First-principles data

| Formula | Space group | System | Functional | Remark | Highest zone-center phonon [cm-1] |
|---|---|---|---|---|---|
| SrIn2Ag | P4/mmm | +1.5% strain applied along the [100] axis | PET-OMat-S (machine-learned potential) | without LO-TO splitting | 126 |
| Y2PF3 | Cmmm | at 2 gigapascals | PET-MAD-S 1.6 (machine-learned potential) | without LO-TO splitting | 530 |